Computed values

V_O in amorphous In-Ga-O (In:Ga = 3:1 at. ratio), mean over 5 sites with 4 In around the O site, Fermi level at the conduction band minimum, against ½O2
functional: DFT-HSE06
remark: a learned potential made the glass; not checked against measurements
defect formation energy, q = +2: 2.26 eV

AlCl2I(ads) → AlClI(ads) + Cl(ads) on Al-terminated γ-TiAl(110)
functional: harmonic transition-state theory on RPBE//rev-vdW-DF2
log10(kf/s⁻¹) at 200 °C: 10.9
log10(kf/s⁻¹) at 300 °C: 11.2
log10(kf/s⁻¹) at 400 °C: 11.5
common logarithm of the rate constant of the back reaction in s⁻¹ per site, at 300 °C and unit coverages: 11.3
log₁₀ of the surface reaction probability per collision from the gas phase at 300 °C: 0.0

a-SiO2 (4.1 OH/nm²), reaction O-H* + RuCpEt(CO)2 → O-RuEt(CO)2* + CpH (RuCpEt(CO)2 = dicarbonyl(cyclopentadienyl)(ethyl)ruthenium) at a full inhibitor layer of (dimethylamino)trimethylsilane (bound by SiMe3(NMe2) + H* → SiC3H9* + C2H7N; 2.8 per nm²), 1.45 nm² cell
functional: r2SCAN+rVV10
remark: not checked against measurements; one patch of a glass that a learned potential made; the separated products may be too high; the slab has a lower form
ΔE, separated reactants → separated products: 2.63 eV

reactant complex for MoCl5 + Si(NH2)4 → Mo(NHSi(NH2)3)Cl4 + HCl in the gas phase, doublet; second reactant: a molecular model of an amino group; surface modeled: silicon nitride
functional: ωB97X-D3(BJ)
H–Cl distance (bond formed in the reaction): 2.66 angstrom
Mayer bond order of the H–Cl bond formed in the reaction: 0.00

gas-phase dissociation SiH2Et⁻ → SiHEt + H⁻
functional: ωB97M-V//ωB97X-D3(BJ)
remark: not checked against measurements
dissociation energy D_0: 3.26 eV

gas-phase abstraction Ru(CH2CHCHCH2)(PhEt) + OH → Ru(cyclo[C(CH2CH2)CHCHCHCHCH])(CH2CHCHCH2) + H2O, PhEt: ethylbenzene
functional: r2SCAN-D4//ωB97X-D3(BJ)
remark: the same calculation in ωB97M-V missed its lab check on activation energies
enthalpic barrier at 298 K from infinitely separated reactants along the doublet reaction path: -39.3 kJ/mol

bixbyite In2O3, La_In defect, C2-symmetric In site, neutral
functional: HSE06 (partly with r2SCAN force constants) + T-matrix
remark: not checked against measurements
frequency of resonant phonon scattering: 2.2 THz

cyclo[CH(SiH3)CHCHCHCH] adsorbate on the Si-terminated PtSi(011) facet (axes b < a < c)
functional: rev-vdW-DF2
remark: this method missed its lab check
energy of adsorption (negative = exothermic): -2.02 eV
ΔEf (vs. SiH4(g), CH4(g), H2(g)): 3.97 eV